Calculated properties

unpassivated silicon (100) in the p(2×2) tilted-dimer structure, Cl atom (bonded to Si, and to Si of the surface) of intact adsorbed Si2Cl6, coverage = 0.85/nm2 | HSE06 ΔSCF on r2SCAN+rVV10 geometries (remark: not checked against measurements; at best metastable, as a reacted form is lower) | Cl 2p3/2 binding energy minus that of Cl bonded to Si in gaseous Si2Cl6: -1.44 eV